Calculated properties

tetragonal As<sub>4</sub>CdMgSi<sub>2</sub> in I-4, tetragonal by WC => hole mass (harmonic mean over directions) 0.182 m_e, shear modulus (Hill average) 29.18 GPa, Young's modulus (Hill average) 76.05 GPa, highest zone-centre vibration of the computed cell 390.5 cm⁻¹, energy of mixing from CdSiAs2 and MgSiAs2 in the I-42d structure -1.368 meV/atom, Poisson's ratio (Hill average) 0.303
tetragonal Cd<sub>2</sub>S<sub>2</sub>SeZn in I-4m2, tetragonal by HSE06@PBE => calculated band gap 1.90 eV
trigonal AlGa<sub>2</sub>P<sub>3</sub> in P3m1, trigonal, neutral v<sub>P</sub> defect (next to 3 Al and 1 Ga), 24-atom cell by HSE06+D3(BJ) (remark: doubtful) => net spin moment of the cell 0.500 μB, largest spin moment on one atom 0.038 μB
rhombohedral CdHgSTe in R3m, rhombohedral, Se<sub>S</sub> defect, 1 in 7 by DFT (PBE) => calculated widest gap near the Fermi level 0.227 eV, calculated gap between filled and empty levels 0.000 eV
orthorhombic CSi<sub>7</sub> in Amm2, orthorhombic, Al<sub>Si</sub> defect (site 5 of 5), 1 in 28 by DFT (PBE) => lattice constant a 3.656 Å, lattice constant b 7.371 Å, lattice constant c 10.52 Å, mean distance from the doped site to its 4 nearest neighbours 2.368 Å, change in volume per atom 0.358 %
rhombohedral Bi<sub>2</sub>S<sub>3</sub> (bismuth sulfide) in R-3m, rhombohedral, free-standing 2D crystal, 2 layers by DFT-LDA => ionization potential 6.35 eV
Ni3RuGeSi in Pmn21 by DFT-LDA (remark: doubtful) => density of states within about 0.4 eV of the Fermi level 0.577 states/eV per atom
orthorhombic CNNb<sub>2</sub> in Pmmn, orthorhombic, (0 0 1)-oriented surface, 6.3 Å film by DFT (PBEsol) => calculated band gap 0.00 eV
rhombohedral K<sub>4</sub>P<sub>2</sub>Zn in R-3m, rhombohedral, neutral v<sub>Zn</sub> defect, 28-atom cell by mBJ => calculated gap between filled and empty levels 1.515 eV
monoclinic MoTe<sub>2</sub> (molybdenum ditelluride) in P2<sub>1</sub>/m, monoclinic, neutral v<sub>Mo</sub> defect (site 1 of 2), 24-atom cell, Mo-rich by PBE+D3(BJ) => formation energy 2.17 eV
ordered InAl0.5Ga0.5O3 in R3, neutral native oxygen interstitial (O_i), 40-atom cell by r2SCAN+rVV10 => calculated widest gap near the Fermi level 2.679 eV, calculated gap between filled and empty levels 2.679 eV
GeSn2S3Se3 in Cm, sheet, 1 layer by r2SCAN meta-GGA (remark: doubtful) => electron affinity 5.32 eV